DFT results

Task: estimate the r2SCAN result for monoclinic CrTiLiNaSe4 in P2/m, #10.
Answer: mean density of states in a window of roughly ±0.4 eV centred on EF 0.331 states/eV per atom, spin polarisation of the electronic states near the Fermi level 98.20 % and max. atomic spin moment ms 3.256 Bohr magnetons

Q: What does PBEsol give for a neutral niobium-on-tantalum antisite (NbTa) (site 2 of 3) in orthorhombic Nb7Ta5 in Cmmm, #65 (periodic cell with 24 atoms)?
A: The mean density of states in a window of roughly ±0.4 eV centred on EF is 1.363 states/eV per atom.

Q: What does HSE06 give for a neutral hafnium-on-indium antisite (HfIn) (next to 4 Hf, 4 In and 4 Sc) in tetragonal In3HfSc2 in P4/mmm, #123 (periodic cell with 24 atoms)?
A: The mean density of states in a window of roughly ±0.4 eV centred on EF is 0.656 states/eV per atom.

Q: What does HSE06 give for a cadmium-on-palladium substitution (CdPd) (next to 5 Pd and 5 Ti) in tetragonal Pd5Ti3 in P4/mmm, #123 (dopant: Cd, 5%)?
A: The mean density of states in a window of roughly ±0.4 eV centred on EF is 0.463 states/eV per atom.

Task: estimate the EV93 result for orthorhombic PbSrGe in Pnma, #62.
Answer: mean density of states in a window of roughly ±0.4 eV centred on EF 0.535 states/eV per atom

Task: estimate the HISS result for a neutral zirconium-site vacancy (VZr) (4-fold site) in trigonal PtZr6Ge2 in P31m, #157 (periodic cell with 27 atoms).
Answer: mean density of states in a window of roughly ±0.4 eV centred on EF 0.674 states/eV per atom

Task: estimate the HSE06 result for orthorhombic Al3W in Fmmm, #69.
Answer: mean density of states in a window of roughly ±0.4 eV centred on EF 0.543 states/eV per atom

Task: estimate the LDA result for cubic PdP3 in Im-3, #204.
Answer: mean density of states in a window of roughly ±0.4 eV centred on EF 0.396 states/eV per atom